At the PBE+D3(BJ) level, Se8Sn3Zr in P-3m1 (uniaxial strain ε = +1.5% along [1-100]) shows a strain-induced change in total energy of 1.241 meV/atom and a uniaxial stress σ (positive in tension) of 1.128 GPa.
According to PET-OMAD-S (machine-learned potential), GeHfN8Si4 in R3m (under biaxial strain of -2% in the (10-10) plane) has a strain-induced change in total energy of 13.70 meV/atom and a mean in-plane stress σ_∥ (positive = tensile) of -12.00 GPa.
According to PET-OMat-S+D3(BJ) (machine-learned potential), O5Ta2 in Cmmm (under biaxial strain of -1% in the (001) plane) has a strain-induced change in total energy of 5.168 meV/atom and a mean in-plane stress σ_∥ (positive = tensile) of -6.095 GPa.
At the PET-MAD-S 1.6 (machine-learned potential) level, thiospinel CoNi2S4 (under biaxial strain of -1% in the (100) plane) shows a strain-induced change in total energy of 1.842 meV/atom and a mean in-plane stress σ_∥ (positive = tensile) of -2.091 GPa.
According to PBEsol, cubic SZn (uniaxial strain ε = +1.5% along [111]) has a strain-induced change in total energy of 1.490 meV/atom and a uniaxial stress σ (positive in tension) of 1.818 GPa.
At the PBE level, Sn2GeSi5 in Cm (+2.4% uniaxial strain along [001], other dimensions held) shows a strain-induced change in total energy of 4.745 meV/atom and a uniaxial stress σ (positive in tension) of 2.580 GPa.
According to AM05, Ge2PbSi in P-4m2 (uniaxial strain ε = -0.5% along [110]) has a strain-induced change in total energy of 0.126 meV/atom and a uniaxial stress σ (positive in tension) of -0.286 GPa.
According to MACE-MPA-0 (machine-learned potential), spinel CdGa2O4 in Fd-3m (+1% biaxial strain in the (001) plane) has a strain-induced change in total energy of 0.913 meV/atom and a mean in-plane stress σ_∥ (positive = tensile) of 1.228 GPa.